crystal & symmetry & system & method & E$_{bind}$ (single He interstitial) [eV] & volume change on inserting one He atom [Å³] & M$_{tot}$(host cell + one He atom) − M$_{tot}$(host cell) [Bohr magnetons] \\
\hline
Ti6CP2 & C2/m & interstitial He & r2SCAN & -2.77 & 5.2 & 0.00 \\
Y$_{2}$Ti$_{5}$N$_{8}$ & P$\bar{1}$ & He$_{\mathrm{i}}$ & r2SCAN & -0.69 & 2.4 & 0.00 \\
Ti$_{6}$Ga$_{2}$C$_{5}$ & P$\bar{3}$m1 & He$_{\mathrm{i}}$ & r2SCAN & -1.29 & 1.5 & 0.00 \\
NiCu$_{2}$Al$_{4}$ & R$\bar{3}$m & He$_{\mathrm{i}}$ & r2SCAN & -1.61 & 4.6 & 0.00 \\